Computed values

compound, system, theory, remark, band position (harmonic approximation) [1/cm]
a-InGaZnO4 with 6.9 surface OH sites per nm², "band of the O-H stretch of weakly hydrogen-bonded OH bonded to Ga (one mode per cell) at the reacting site before the step O-H* + TiCl4 → O-TiCl3* + HCl, 1.2 nm² surface cell", PBEsol, "such values missed their lab check in r2SCAN+rVV10; one small patch, and a learned potential made the glass", 3478